Calculated properties

DFT-r2SCAN run on hexagonal B2 Ir3 Y1 (P6/mmm) finished: energy of formation = -0.76 eV/atom
optB88-vdW run on monoclinic As1 F8 Mg1 O2 V1 (Cm) (remark: doubtful: it includes the strain energy of another functional's geometry) finished: energy of formation = -2.59 eV/atom
DFT-PBEsol run on MgZnIn4O8 (F-43m), -0.75% uniaxial strain along [111] finished: lowest optical phonon at the zone centre (negative if imaginary) = 77.78 cm⁻¹, mean lattice thermal conductivity at 300 K = 16.84 W/(m K), lattice thermal conductivity across the c axis at 300 K = 16.89 W/(m K), lattice thermal conductivity along the c axis at 300 K = 16.72 W/(m K), mean lattice thermal conductivity at 300 K with a single isotope of each element = 16.93 W/(m K)
DFT-PBEsol run on BaCd3Sn2O8 (Pm) finished: transverse speed of sound in a polycrystal = 2.055 km/s, elastic Debye temperature = 289.8 K